First-principles data

We ran GGA-PBE on Pd2Rh in C2/m, #12 (uniaxial strain ∥ [100]: -1.5%) and found that its N(E) within ~0.2 eV of EF is 1.978 states/eV per atom, its strain energy per atom is 1.923 meV atom⁻¹ and its uniaxial stress σ (positive in tension) is -3.076 GPa.
We ran GGA-PBE on Ti2LaKO6 in P4/mmm, #123 (-1.5% (100) biaxial strain) (remark: doubtful) and found that its orientationally averaged effective hole mass (harmonic average) is 1.131 m₀.
When AgCo in Cmmm, #65 is calculated with r²SCAN (remark: doubtful: it includes the strain energy of another functional's geometry), the ΔHf is 0.44 eV atom⁻¹.
When Sn3HfS8 in R-3m, #166 is calculated with PW91 (remark: doubtful: it includes the strain energy of another functional's geometry), the ΔHf is -0.65 eV atom⁻¹.
When WZr4Si5 in R-3m, #166 (at a pressure of 4 GPa) is calculated with r²SCAN, the lattice parameter a is 3.735 angstrom, the cell length c is 45.32 angstrom, the density is 6.269 g/cc, the average nearest-neighbour interatomic distance is 2.617 angstrom, the smallest first-neighbour distance of silicon is 2.492 angstrom and the maximum distance from Si to its first-shell neighbors is 2.675 angstrom.
When Ru2Mo2CAs3 in P3m1, #156 is calculated with PET-MAD-S 1.6 (machine-learned potential), the VRH shear modulus G is 70.03 GPa, the isotropic Young's modulus in the Voigt–Reuss–Hill (VRH) scheme is 184.3 GPa, the elastic modulus C11 is 231.5 GPa, the elastic modulus C12 is 74.19 GPa, the elastic modulus C13 is 188.5 GPa and the elastic modulus C33 is 349.1 GPa.
When PbSiSb2 in R3m, #160 is calculated with GGA-PBEsol, the volume per atom is 31.7 Å³ per atom.
When MgMnTe2 in R3m is calculated with PET-OMat-S (machine-learned potential) (remark: not the ground state), the VRH shear modulus G is 11.63 GPa, the isotropic Young's modulus in the Voigt–Reuss–Hill (VRH) scheme is 31.59 GPa, the elastic modulus C11 is 57.23 GPa, the elastic modulus C12 is 30.43 GPa, the elastic modulus C13 is 25.36 GPa and the elastic modulus C33 is 56.83 GPa.
We ran rVV10 on HfSi3C2Ge2 in P3m1 and found that its density is 5.756 g/cc, its average nearest-neighbour interatomic distance is 2.133 angstrom, its lattice parameter a is 3.244 angstrom, its cell length c is 13.68 angstrom and its average distance from the Hf site to its first coordination shell is 2.246 angstrom.
We ran GGA-PBEsol on Hg3SnSe2Te2 in Pmmm and found that its ΔHf is -0.17 eV atom⁻¹.
We ran GGA-PBE on TiNiGeSi in Pm and found that its volume per atom is 14.5 Å³ per atom.
We ran GGA-PBE on MoZrC2 in R-3m, #166 and found that its volume per atom is 11.5 Å³ per atom.